[r²SCAN] Gd3NbO7 (C222_1), v_Nb^0 defect, Nb-rich chemical potentials: formation enthalpy = 14.55 eV
[r2SCAN+rVV10] ScOBr (scandium oxybromide) (Pmmn), v_O^0 defect, O-rich chemical potentials: formation enthalpy = 6.97 eV